Calculated properties

tetragonal CsO2 (I4/mmm), (001) slab, 7.1 Å slab by r²SCAN → density of states within about 0.2 eV of the Fermi level 2.395 states/eV per atom